ZnF2(110), reaction Zn* + 2 F* + 2 NMe3(g) → Zn vacancy + ZnF2(NMe3)2(g) at a top Zn atom (originally bonded to 5 F), 1.65 nm² cell; RPBE//r2SCAN+rVV10 (remark: not checked against measurements); overall reaction energy, normalised to the number of atoms removed 0.78 eV
AcBbA BcCaB to AcBbA CaAbC sliding transition in a bilayer of α-In2Se3-type In2S3 with the fourfold sides facing, at -4% biaxial strain, sites lettered from the bottom, anions in capitals; rev-vdW-DF2 (remark: not checked against measurements; a layer's own planes slip at some shifts, so it may keep its form only by symmetry); shear domain wall energy γ_DW from the Frenkel-Kontorova model 0.606 eV/nm; E_DW (tensile wall, FK model) 1.153 eV/nm; tensile domain wall width (Frenkel-Kontorova model) 7.47 nm
Pd2Si (space group No. 189), vacancy-mediated Ru diffusion, on Pd's site, paired with a vacancy of Pd; RPBE on r2SCAN geometries (remark: the same calculation in r2SCAN missed its lab check); diffusion activation energy at constant vacancy concentration 1.25 eV
gaseous SnMeCl3, name: trichloro(methyl)tin; G0W0@ωB97X-D3(BJ)//ωB97X-D3(BJ) (remark: not checked against measurements); IE of occupied level 8, numbered from the top with degenerate levels merged 23.5 eV; IE of occupied level 9, numbered from the top with degenerate levels merged 24.8 eV; IE of occupied level 10, numbered from the top with degenerate levels merged 25.7 eV
clean Cu2O(111) surface, Si atom (in C3H7Cl2Si; bonded to C and 2 Cl, and to O of the surface) of reacted Si(nPr)Cl3 (split into C3H7Cl2Si (on Cu and O) and Cl (on Cu)), coverage 0.81 per nm²; HSE06 ΔSCF on r2SCAN+rVV10 geometries (remark: not checked against measurements; another termination may be more stable; the surface is metastable, as it has a lower form; includes a rearrangement of the slab; other products may be lower; less sure, as electrons probably drifted into a level that the hole pulls down); core-level Si 2p3/2 binding-energy shift (relative to Si bonded to C and 3 Cl in gaseous Si(nPr)Cl3) -0.97 eV
Ge, S–vacancy pair (VGe–SGe), at the measured lattice, charge -1, spin 1/2, about Cs symmetry, nucleus: Ge with 4 Ge at 2.45 to 2.49 Å, 4.33 Å from the atom with the most spin, mean of 2 alike; DFT-HSE06 (remark: probably depends on the cell's size; sensitive to the k-mesh); net unpaired spin inside the atomic Voronoi polyhedron 0.037 electrons; spin-up minus spin-down s occupation in the atom's PAW sphere 0.003 electrons; site-projected net spin of p character (PAW sphere) 0.019 electrons; d-orbital spin population in the atom's PAW sphere 0.001 electrons
HfF4(100) with a single extra HfF4 formula unit, ligand transfer F* + Sn(acac)2 → acac* + SnF(acac), which hands acac to the added Hf atom (originally bonded to 6 F), 1.52 nm² cell; r2SCAN+rVV10; new oxygen–hafnium bond length in the product 2.04 angstrom
amorphous InGaZnO4, In atom (bonded to 6 O; 3.89 Å from the defect) at an O vacancy holding one H (charge -1; as H on metal; the missing O was bonded to 2 In and 2 Zn; nearest metals Zn at 1.8 Å, Zn at 2.0 Å, In at 2.1 Å, In at 2.6 Å and Zn at 3.8 Å); DFT-r2SCAN (remark: such values missed their lab check, which had only other elements; a learned potential made the glass; it may ionize in a larger cell; metals trap two of the electrons, and in HSE06 such forms are almost never as stable as charge +1); QCC C_Q for In-115 285 MHz; η_Q 0.42
polar orthorhombic (Pca21) Hf0.5Zr0.5O2 with Tm on 12.5% of the cation sites and compensating vacancies on 3.12% of the O sites, stress-free, one quasi-random Hf14Zr14Tm4O62 cell, uniform polarization reversal with oxygen crossing the cation planes, through Pbcm; HSE06 on r2SCAN+rVV10 geometries (remark: 4f levels left out); computed electronic band gap (at the transition state) 4.80 eV
heavily doped ZnSe (F-43m) with 3.12% substitution of Zn by Al ([Al] = 6.9×10²⁰ cm⁻³), periodic array of neutral dopants, at the undoped r2SCAN lattice, no spin-orbit coupling; TASK on r2SCAN geometries (remark: not checked against measurements); shift of the valence band maximum on doping, referenced to the host atomic cores -0.074 eV; VBM spectral weight 97 %; Al contribution to the valence band maximum 0.1 %; change in CBM energy due to doping, with the host atom cores as reference -0.087 eV; band-unfolding weight of the CBM state 100 %; fraction of the conduction band edge state on aluminum 1.6 %
m-HfO2(-111) surface, adsorbate-free, reaction SiH3(NSi2H6) → SiH3* + NSi2H6* (dissociative adsorption), 1.31 nm² cell; r2SCAN+rVV10; Δμ⊥ of the cell (outward), products adsorbed relative to the surface before the step -0.15 e Å
single Mg adatom at a close-packed step of Au(100); transition-state theory on RPBE with r2SCAN+rVV10's prefactor (remark: the same calculation in r2SCAN+rVV10 missed its lab check on barriers); k_terrace per path for hopping (T = 25 °C) 94 s⁻¹; k_terrace per path for hopping (T = 100 °C) 14000 s⁻¹; k_terrace per path for hopping (T = 250 °C) 4.2e+06 s⁻¹; k_terrace per path for hopping (T = 400 °C) 9.9e+07 s⁻¹
α-quartz SiO2, substitutional Au on the Si site (AuSi), in its lowest form at each charge; DFT-HSE06 (remark: depends on the cell's size; it may have changed its form; not checked against measurements); formation enthalpy change of the defect in charge state -1 with -2% equibiaxial strain in the (001) plane, Fermi energy at the valence-band edge 229 meV
hexagonal La2O3, H interstitial next to substitutional Al on the La site (H_i–Al_La), charge +1, C1 but nearly Cs symmetry, atom: the defect's H, with 1 O and 3 La as neighbours; DFT-r2SCAN; H···A distance (A = nearest acceptor faced by O–H, here O) 2.21 angstrom; oxygen–oxygen distance from the donor to the closest acceptor that its O–H bond points towards 3 angstrom; O-H···O angle to the nearest acceptor that the O-H bond points toward 137 deg
Ru2Al3 (space group I4/mmm), Pd migration by the vacancy mechanism, on Ru's site, paired with a vacancy of Ru; PBEsol on r2SCAN geometries (remark: not checked against measurements); binding energy of the solute–vacancy pair (positive values mean binding) 0.17 eV
HCOOH* → HCOO* + H* on Ru(0001) precovered with 9.8 O/nm², 1.02 nm² cell; rev-vdW-DF2; breaking O-H bond distance at the TS 1.76 angstrom; magnitude of the imaginary frequency at the transition state in the rigid-slab approximation 99 cm⁻¹; net atomic Bader charges summed over the adsorbate in the transition state -0.49 e; E_ZPE(TS) − E_ZPE(IS) -0.17 eV